First-principles data

Within rev-vdW-DF2, the band of the O-H stretch of hydrogen-bonded OH bonded to Si (one mode per cell) at the reacting site before the step O-MoOCl3* + NH3 → O-MoOCl2(NH2)* + HCl (earlier: MoOCl4 binds at O-H and loses Cl as HCl) on OH-terminated α-cristobalite SiO2(101) with 4.9 single Si-OH groups per nm² (1.6 nm² surface cell) (remark: such values missed their lab check in r2SCAN+rVV10) is found to have an ω_harm of 3521 1/cm.